Simulation summary

| Crystal | Method | Reaction entropy change ΔS at 298 K and a pressure of 1 bar [J/(mol K)] | ΔZPE of reaction [kJ/mol] |
|---|---|---|---|
| protonolysis reaction SiF$_{4}$(g) + CH$_{3}$C(O)OH(g) → SiF$_{3}$OC(CH$_{3}$)(O)(g) + HF(g) | ωB97X-D3(BJ) | -9.1 | -8.3 |
| protonolysis reaction Ga(C$_{2}$H$_{5}$)(NH$_{2}$)$_{2}$(g) + NH$_{3}$(g) → Ga(NH$_{2}$)$_{3}$(g) + C$_{2}$H$_{6}$(g) | ωB97X-D3(BJ) | 3.0 | 1.7 |
| TaI$_{5}$ + SiCl$_{4}$ → TaClI$_{4}$ + SiCl$_{3}$I (gas-phase ligand exchange) | ωB97X-D3(BJ) | 22.5 | -0.4 |
| protonolysis reaction Ta(CH$_{3}$)(OH)$_{2}$Cl$_{2}$(g) + H$_{2}$O(g) → Ta(OH)$_{3}$Cl$_{2}$(g) + CH$_{4}$(g) | ωB97X-D3(BJ) | -11.3 | 2.6 |